DFT results

## α-quartz SiO2 in P3221, C on Si's site next to S on O's site, charge +1, spin 1/2, about C1 symmetry, nucleus: Si with 3 O at 1.61 Å and 1 S at 2.09 Å, 2.09 Å from the atom with the most spin
HSE06 results
remark: the isotropic part lacks core polarization
principal ²⁹Si hyperfine value (smallest in size): 26.8 MHz
principal ²⁹Si hyperfine value (middle in size): 27.5 MHz
principal ²⁹Si hyperfine value (largest in size): 28.3 MHz

## solid Re(C8H7)(CO)3 (C8H7 has SMILES C1=Cc2ccc[c-]2C1), molecular crystal in the P-1 structure, primitive cell of 2 formula units
rev-vdW-DF2 results
remark: this method missed its lab check on differences between like compounds; probably too high, as the crystal has no thermal expansion or disorder; a very soft mode may overstate the entropy and pressure
sublimation entropy at 298 K and 1 bar: 224 J/(mol K)